compound  symmetry  system  functional  computed direct band gap [eV]
Ag2K2S4Th  C2/m, no. 12  uniaxial [100] strain of +0.8%  TASK  2.705
ordered AlTlS0.5Se1.5  P3m1, no. 156  -3% (0001) biaxial strain  GW (G₀W₀@HSE06)  1.594
Li2TaBiO6  R3  +0.5% biaxial strain in the (0001) plane  GGA-PBEsol  1.819
HfSiGe2O8  Pmmm  -  GW (G₀W₀@PBEsol)  3.535